DFT results

rev-vdW-DF2//r²SCAN+rVV10 predicts that the etch step (*O)2SiF2 + HCl(g) → (*O)SiClF2 + *OH (HCl breaking the Si-O back bond; once the site has reacted with 1 HF) on non-crystalline SiO2 with free OH at an areal density of 1.4 nm⁻² (at the Si that starts bonded to F at 1.58, F at 1.58, O at 1.59 and O at 1.61 Å, whose 1.59 Å bond breaks, 1.45 nm² cell) (remark: r2SCAN+rVV10 missed its lab check on barriers; one patch of a glass that a learned potential made; one site of one small amorphous model; the surface is metastable, as it has a lower form) has an activation barrier (from the adsorbed state) of 1.26 eV, a transition-state energy (relative to the separated reactants) of 0.90 eV, a reverse barrier of 0.69 eV and an overall barrier (largest rise from any state to a later one) of 1.26 eV.